Simulation summary

RhSrAs in P213 by r2SCAN -> computed VBM–CBM gap 0.0 eV
Ga2IBr in P-1 by r2SCAN+D4 -> CBM effective mass 0.20 mₑ